Computed values

We ran RPBE//rev-vdW-DF2 on the reaction CH2CO* + O* → CHCO* + OH* on Ru(10-15) (remark: a lower path, on which other bonds change too, may exist) and found that its activation barrier from reactants adsorbed at infinite separation is 1.75 eV. When the reaction of adsorbed Al(CH3)2Cl2 with adsorbed TiCl3 to give adsorbed Ti(CH3)Cl3 and adsorbed Al(CH3)Cl2 on Al-terminated γ-TiAl(110) is calculated with rev-vdW-DF2 (remark: this method missed its lab check; the saddle is only one stage's, and another may be higher; DFT didn't follow the whole path; the saddle is mainly another motion than the bond's breaking), the activation barrier from reactants adsorbed at infinite separation is 0.69 eV. We ran optB88-vdW//rev-vdW-DF2 on CH2CH(CH2)O* + O* → CH2CH(CH)O* + OH* on Mo(111) (remark: the same calculation in rev-vdW-DF2 missed its lab check) and found that its activation barrier from reactants adsorbed at infinite separation is 1.34 eV. When the reaction Ir(acac)(CO)2* + H* → Ir(CO)2* + Hacac* on Ir(111) (Hacac: acetylacetone (enol), acac: acetylacetonate) is calculated with optB88-vdW//rev-vdW-DF2 (remark: the same calculation in rev-vdW-DF2 missed its lab check; the saddle is only one stage's, and another may be higher; DFT didn't follow the whole path; the saddle is mainly another motion than the bond's breaking), the activation barrier from reactants adsorbed at infinite separation is 1.74 eV.